compound  symmetry  system  functional  remark  result
lithium metatantalate (LiTaO3)  #161  LiNbO3-type, (0001)[2-1-10] shear, other stress components relaxed  DFT-r2SCAN  -  distance between the Ta-O neighbours that the load stretches most (at 0% shear strain) 2.068 Å; distance between the Ta-O neighbours that the load stretches most (at 1.4% shear strain) 2.088 Å; distance between the Ta-O neighbours that the load stretches most (at 3.5% shear strain) 2.123 Å; distance between the Ta-O neighbours that the load stretches most (at 7% shear strain) 2.198 Å; distance between the Ta-O neighbours that the load stretches most (at 10.5% shear strain) 2.301 Å; distance between the Ta-O neighbours that the load stretches most (at 12.2% shear strain) 2.359 Å
MeCHO adsorbed on Si(100)-(2×1), with one Cl on each dimer atom  -  coverage 0.85 per nm², reacted: its O on 1 Si, 1 of its C on 1 Si, inserted into a surface bond, and in the surface 1 Si-Si bond opened  ωB97M-V//r2SCAN+rVV10  not checked against measurements; other products may be lower  reactive adsorption energy from the gas (negative if exothermic) -1.29 eV
the gas-phase dissociative ionization e⁻ + SiF2(NCO) → SiF(NCO) + F⁺ + 2 e⁻  -  -  ωB97M-V//ωB97X-D3(BJ)  not checked against measurements  thermochemical threshold energy at 0 K 21.89 eV
dried a-SiO2 with strained, exposed Si atoms and 1.4 free OH groups per nm²  -  Ga atom (in C2H6Ga; bonded to 2 C, and to O of the surface) of reacted GaMe3 (split into C2H6Ga (on O) and CH3 (on Si)), adsorbed at an areal density of 0.69/nm²  HSE06 ΔSCF on r2SCAN+rVV10 geometries  not checked against measurements; one small patch, and a learned potential made the glass; the surface is metastable, as it has a lower form; other products may be lower  core-level Ga 2p3/2 binding-energy shift (relative to Ga bonded to 3 C in gaseous GaMe3) 0.55 eV